DFT-r2SCAN gives Rh4BiSb12 (Im-3) a states at Fermi level with spin-orbit coupling of 0.24 per eV per atom.